Simulation summary

r²SCAN gives a complex of one oxygen vacancy and 2 fluorine atoms near the interface of Al<sub>2</sub>O<sub>3</sub> on Al<sub>0.25</sub>Ga<sub>0.75</sub>N(0001) (a-Al<sub>2</sub>O<sub>3</sub>/Al<sub>0.25</sub>Ga<sub>0.75</sub>N(0001) Ga-face, interface 1, 0.8 Å into the a-Al<sub>2</sub>O<sub>3</sub>) (remark: one site in one model; not checked against measurements) a binding energy (positive if bound) relative to 2 separate atoms of interstitial F 5.2 Å into the amorphous Al2O3 (Fermi level at the CBM of Al0.25Ga0.75N) of -0.43 eV.